Q: What does DFT-r2SCAN give for Pb_V in body-centered cubic vanadium metal (1 in every 54 substituted)?
A: The cell length a is 2.997 angstrom, the mean distance between the dopant and its 8 nearest neighbours is 2.787 angstrom and the atomic volume change ΔΩ/Ω0 is 1.591 %.

Task: estimate the TM result for a (110) slab of Ca4Mg [I4/m] (thickness t = 6.8 Å) (remark: doubtful: it includes the strain energy of another functional's geometry).
Answer: surface formation energy 0.6 J/m²